Calculated properties

Compound & Symmetry & Case & Method & Remark & Isotropic hyperfine coupling constant of ¹⁷⁷Hf [MHz] & ¹⁷⁷Hf dipolar HFC A$_{dip}$ (A∥ = A$_{iso}$ + 2A_dip) [MHz] \\
\hline
polar orthorhombic hafnia & Pca2$_1$, No. 29 & Ti at the Hf position next to Sc at the Hf position, charge 0, spin 1/2, about C1 symmetry, nucleus: Hf with 7 O at 2.02 to 2.30 Å, 2.3 Å from the atom with the most spin & r²SCAN on HSE06 geometries & hardly checked against measurements for such a metal; a lower, rearranged state exists; the electron may be partly the host's own; the isotropic part lacks core polarization & -13.3 & -0.52 \\